{"formula": "Ca4CdHgLi2", "sg": "No. 166", "xc": "WC", "density of states within about 0.2 eV of the Fermi energy [states/eV per atom]": 0.945}
{"formula": "Cl6K2W", "sg": "No. 225", "xc": "r2SCAN meta-GGA", "density of states within about 0.2 eV of the Fermi energy [states/eV per atom]": 1.082}